Compound	Space group	Functional	Formation enthalpy [eV/atom]
CaZnAl	C2/m	WC	-0.32
Eu2PdCuP2	P-6m2, #187	r²SCAN	-1.14